DFT results

Crystal	Space group	Case	Functional	Remark	Result	expt.
Hg₂STe	R3m, no. 160	+0.75% uniaxial deformation along [112̄0]	optB88-vdW	-	volume 32.3 Å³ per atom	-
LaRhGe₃	I4mm, no. 107	-	PBEsol	-	volume 19.4 Å³ per atom	-
Cu3AgCl4	P-43m	-	PET-OMAD-S+D3(BJ) (machine-learned potential)	-	formation energy -0.36 eV per atom	-
Li₂AuSn	F4̄3m, no. 216	-	r2SCAN	without LO-TO splitting	highest zone-center phonon 340 cm⁻¹	-
Sr3Ru2O5Br2	I4/mmm	-	LDA	-	density of states within about 0.4 eV of the Fermi level 0.623 states/eV per atom	-
Ti₂SiGeO₈	Imm2, no. 44	-	rigid-ion Morse (force field)	-	lowest optical phonon at the zone centre (negative if imaginary) 166.9 cm⁻¹	-
MgMn₆Sn₆	P6/mmm, no. 191	+2% equibiaxial strain in (0001), other strain components zero	PBEsol	-	calculated band gap 0.00 eV	-
Fe₂CoMn	R3m, no. 160	-	PET-OMat-S (machine-learned potential)	-	bulk modulus 120 GPa	-
HfTi3O8	C2/m	+2.25% shear strain between [100] and [010]	GFN1-xTB (tight binding)	-	hole mass (harmonic mean over directions) 0.833 m_e; energy relative to the unstrained cell 1.430 meV/atom; shear stress 2.104 GPa	-
Te	Pm3̄m, no. 221	-	r2SCAN	-	bulk modulus 54 GPa	Te (P3121): bulk modulus = 23.3 GPa (298 K)
Zn₂Ga₃AlO₈	R3̄m, no. 166	(0001) plane strained biaxially by -0.75%	PBE	-	hole mass (harmonic mean over directions) 1.988 m_e	-
TiVO₄	Cmmm, no. 65	-	WC	-	volume 10.1 Å³ per atom	-